{"formula": "NbWS4", "case": "sheet", "xc": "WC", "DOS within ~0.4 eV of EF [states/eV per atom]": 0.435}
{"formula": "W2B", "sg": "I4/mcm", "case": "Re substituting for W, under -2% of biaxial strain in the (001) plane, 25% Re", "xc": "DFT-PBE", "DOS within ~0.4 eV of EF [states/eV per atom]": 0.564}